DFT results

Formula & Symmetry & System & experiment & Functional & Static permittivity \\
\hline
K2MgH3F & Immm & -1% biaxial strain in the (001) plane & - & DFT (PBEsol) & 7 \\
θ-aluminum(III) oxide & - & -1.5% uniaxial strain along [010] & unstrained Al2O3 (phase not stated): static permittivity 10 (approximate) & DFT (PBEsol) & 9 \\